Computed values

ordered Cd0.5Hg0.25Mg0.25S0.25Se0.75 (space group Pm) by PET-OMat-S (machine-learned potential) => transverse sound velocity vt of the polycrystalline aggregate 1.723 km s⁻¹, ΘD (elastic) 189.1 K
RbRhTe2 (space group R3m) by r2SCAN meta-GGA (remark: doubtful) => harmonic mean of the directional hole effective masses 0.776 m_0
Ti2InC MAX phase, +1.2% (10-10) biaxial strain by PBEsol+DMFT => largest local d moment surviving at long times in the paramagnet 0.045 Bohr magnetons, instantaneous d-shell moment (maximum over sites) 1.559 Bohr magnetons, quasiparticle mass enhancement 1.116
Fe4Co5 (space group I4/mmm) by HISS (remark: doubtful: the cell isn't fully relaxed) => theoretical bandgap 0.00 eV
CsTlCuAgBr3Cl (space group P1) by SOGGA (remark: doubtful: it includes the strain energy of another functional's geometry) => formation enthalpy -0.84 eV per atom
ordered LiTlS0.5Te0.5Se (space group P1) by HSE06 hybrid DFT => highest Γ-point phonon frequency of the simulation cell 354.2 cm⁻¹, alloy formation enthalpy from the C2 parent compounds Li2Tl2STe3 and Li2Tl2SSe3 4.638 meV atom⁻¹
Nb3ReS8 (space group R3m) by r2SCAN meta-GGA => harmonic mean of the directional hole effective masses 1.139 m_0
YTiSb (space group P4/nmm) by PET-MAD-S 1.6 (machine-learned potential) (remark: without LO-TO splitting) => highest phonon wavenumber at q = 0 (without LO–TO splitting) 236 cm⁻¹
Mg2CdZn3Te6 (space group P3m1) by r2SCAN+D4 => lowest zone-centre optic mode frequency (negative when imaginary) 21.53 cm⁻¹, relative permittivity εr (electronic contribution, averaged over directions) 6.710, static refractive index n(0) averaged over directions 2.591
LaCr2Si2C (space group P4/mmm), uniaxial [001] strain of -0.5% by r2SCAN meta-GGA (remark: without LO-TO splitting) => highest phonon wavenumber at q = 0 (without LO–TO splitting) 498 cm⁻¹
BaScCuTe3 (space group Cmcm) by DFT (PBEsol) => incompressibility 44 GPa
Cd3Mg3S5Te (space group P3m1) by r2SCAN meta-GGA => formation enthalpy -1.16 eV per atom
ilmenite-type ZnSnO3 by rigid-ion Morse (force field) (remark: without LO-TO splitting) => highest phonon wavenumber at q = 0 (without LO–TO splitting) 756 cm⁻¹
Hg5SeTe4 (space group I-4) by r2SCAN meta-GGA (remark: without LO-TO splitting) => highest phonon wavenumber at q = 0 (without LO–TO splitting) 154 cm⁻¹
KAuSe (space group Pnma) by r2SCAN+SOC => formation enthalpy -0.82 eV per atom
Zr3ScAu4 (space group I4mm) by HSE06 hybrid DFT => formation enthalpy -0.59 eV per atom
ordered NaBeSb0.5As0.5 (space group P-3m1), superlattice period 2 + 2 by DFT (PBEsol) (remark: doubtful) => static dielectric constant ε0 13.9
ZnIn2SnP4 (space group I-42m) by r2SCAN+rVV10 => CBM effective mass 0.09 m_0
Cs2MgSiTe4 (space group I-42m) by DFT-LDA (remark: doubtful: it includes the strain energy of another functional's geometry) => formation enthalpy -0.72 eV per atom
AuCrO2 (space group R-3m) by r2SCAN meta-GGA (remark: not the ground state) => ρ 9.709 g/cm^3, average distance from each atom to its closest neighbor 2.016 angstrom, lattice parameter a 3.014 angstrom, unit cell dimension c 18.33 angstrom, Cr-site bond length averaged over the 6 nearest neighbours 1.995 angstrom
YGa (space group Cmcm) by r2SCAN meta-GGA (remark: without LO-TO splitting) => highest phonon wavenumber at q = 0 (without LO–TO splitting) 202 cm⁻¹
rutile VO2 (space group P42/mnm), under uniaxial strain of +2% in the [110] direction, other dimensions fixed by PET-OMat-S (machine-learned potential) (remark: doubtful: it relaxed to a cell whose proportions differ from the given one's by over 8%; without LO-TO splitting) => highest phonon wavenumber at q = 0 (without LO–TO splitting) 746 cm⁻¹ [experiment: unstrained VO2 (low-temperature phase, P21/c): highest zone-centre phonon = 710 cm⁻¹ (infrared-active, E perpendicular to a_m, infrared spectroscopy)]
LaNi2Ga (space group R-3m) by r2SCAN meta-GGA => mean atomic volume 18.2 A^3/atom
NbAu (space group P4/nmm) by DFT (PBEsol) => lowest zone-centre optic mode frequency (negative when imaginary) 53.86 cm⁻¹